Q: What does r²SCAN+rVV10 give for trigonal Mg2In2Se4S (P-3m1)?
A: The energy above hull is 38 meV/atom, the cohesive energy is 3.59 eV/atom and the density is 4.65 g/cm³.

Task: estimate the r²SCAN+rVV10 result for rhombohedral LaZnSbS (R-3m).
Answer: volume 26.6 Å³ per atom

Q: What does r2SCAN give for orthorhombic intermetallic V13W3 (Amm2)?
A: The colour CIELAB (L*) is 79, the colour CIELAB (a*) is -2, the colour CIELAB (b*) is 1 and the colour CIELAB (C*) is 2.

Q: What does r²SCAN+rVV10 give for orthorhombic CeYbCuTe3 (cerium ytterbium copper telluride) (Cmcm)?
A: The theoretical band gap is 0.15 eV.

Q: What does r²SCAN+rVV10 give for La6Sb2As3Te (C2/m)?
A: The elastic constant (C11) is 149 GPa, the elastic constant (C12) is 22.3 GPa, the elastic constant (C13) is 26.1 GPa, the elastic constant (C22) is 113 GPa, the elastic constant (C23) is 60.4 GPa and the elastic constant (C33) is 109 GPa.

Task: estimate the r2SCAN result for tetragonal MgPt7Bi2P2 (magnesium platinum bismuth phosphide) (I4/mmm).
Answer: bulk modulus 145 GPa

Q: What does r2SCAN give for tetragonal La2ScPt3Ge4 (lanthanum scandium platinum germanide) (P-4m2)?
A: The states at Fermi level with spin-orbit coupling is 0.40 per eV per atom.

Q: What does r2SCAN give for monoclinic Na2Cu2NpSe4 (sodium copper neptunium selenide) (C2/m)?
A: The quadrupole coupling size (Cu) is 7.43 MHz and the highest NQR line (Cu) is 4.18 MHz.

Q: What does r2SCAN give for MgZn13 (Fm-3c)?
A: The volume is 15.5 Å³ per atom.

Task: estimate the r2SCAN result for hexagonal Ta4VS8 (tantalum vanadium sulfide) (P63/mmc) (remark: metallic, and in good metals electrons carry most of the heat).
Answer: bulk over shear modulus 1.31, longitudinal sound speed 4.99 km/s, transverse sound speed 3.07 km/s, mean sound speed 3.39 km/s, Debye temperature 385 K and minimum lattice thermal conductivity 0.90 W/(m K)

Q: What does r²SCAN+rVV10 shifted to the HSE06 gap give for orthorhombic YAgBi2S5 (yttrium silver bismuth sulfide) (Cmc21)?
A: The refractive index at 589 nm (along a) is 3.37, the refractive index at 589 nm (along b) is 3.29 and the refractive index at 589 nm (along c) is 3.22.

Task: estimate the r2SCAN result for Na2AgSrF8 (P-1).
Answer: electron density of states mass 12 m_e, effective density of conduction states at 300 K 1e+21 per cm³, distance to the next conduction band of its spin 0.00 eV, hole mass 2.7 m_e, hole density of states mass 8.2 m_e and effective density of valence states at 300 K 5.9e+20 per cm³

Q: What does r2SCAN give for Sc14ZrNb (Amm2)?
A: The formation energy is 0.08 eV per atom.

Q: What does HSE06 give for Cs2UO4 (I4/mmm)?
A: The theoretical least direct gap is 3.81 eV, the theoretical band gap with spin-orbit coupling is 3.01 eV and the theoretical least direct gap with spin-orbit coupling is 3.45 eV.

Q: What does r2SCAN give for tetragonal intermetallic CaPd4Al8 (I4/mmm) (remark: metallic, and in good metals electrons carry most of the heat)?
A: The bulk over shear modulus is 1.66, the longitudinal sound speed is 6.43 km/s, the transverse sound speed is 3.72 km/s, the mean sound speed is 4.12 km/s, the Debye temperature is 486 K and the minimum lattice thermal conductivity is 1.2 W/(m K).

Task: estimate the r²SCAN+rVV10 result for monoclinic C6H4Ag2AsNO6 (P21).
Answer: volume 11.8 Å³ per atom